Simulation summary

ferroelectric NaNO₂, neutral V_O, 32-atom host supercell; r2SCAN; net spin moment of the cell: 2 μB